First-principles data

formula	system	method	remark	change in n-type Schottky barrier height (doped − undoped) [eV]
substitutional Y on the Ti site at the Ti<sub>5</sub>Si<sub>3</sub>(10-11)/Si(001) interface	1.69·10¹⁴ at./cm²	HSE06	an idealized interface; the same calculation in r2SCAN failed its lab check	-0.05